{"formula": "ordered Zn0.5Cd0.5WO3", "sg": "R3", "case": "at 10 GPa", "xc": "PBEsol", "DOS near E_F (about ±0.2 eV) [states/eV per atom]": 0.438}